| Compound | System | Functional | Remark | Result |
|---|---|---|---|---|
| free-standing Hf$_{0.5}$Zr$_{0.5}$O$_{2}$ slab (parent phase: monoclinic P21/c, orientation: (100), cation layers: 6) | alternating Hf and Zr planes, +1.5% biaxial strain, clean surfaces | PBEsol on r²SCAN+rVV10 geometries | not checked against measurements | surface energy γ (mean of both faces, relative to the equally strained crystal) 1.6 J/m^2; total energy referenced to the zero-strain bulk monoclinic phase (space group P21/c) 502.6 meV per cation; E$_{bulk}$(parent crystal, same strain) − E$_{bulk}$(monoclinic P21/c, unstrained) 19.5 meV per cation; absolute vacuum-level difference between the two surfaces 0.00 eV |
| free-standing (011) slab of polar orthorhombic (Pca21) ZrO$_{2}$ with 8 cation layers | polar c axis, 38 Å² surface cell with 3 H$_{2}$O adsorbed per face and 1 H⁺ moved from the P+ face to the P− face | r²SCAN on r²SCAN+rVV10 geometries | not checked against measurements | surface energy γ (mean of both faces, relative to the crystal and free H2O at 0 K) -0.2 J/m^2; total energy referenced to the bulk monoclinic (P21/c) crystal and isolated H$_{2}$O molecules at T = 0 K 3.8 meV per cation; E$_{rel}$ of the parent crystal (reference: bulk monoclinic P21/c) 50.0 meV per cation |
| antipolar o-HfO$_{2}$ (211) film (Pbca, freestanding, 5 cation layers thick) | indexed using lattice constants 10.0 × 5.2 × 5.0 Å, uncoated, variable-cell relaxation in plane, as-cut area basis | one-shot HSE06 on r²SCAN+rVV10 orbitals and geometries | not checked against measurements | surface energy γ (mean of both faces) 1.2 J/m^2; excess energy over the monoclinic bulk crystal (space group P21/c) 391.2 meV per cation; E$_{rel}$ of the parent crystal (reference: bulk monoclinic P21/c) 56.9 meV per cation |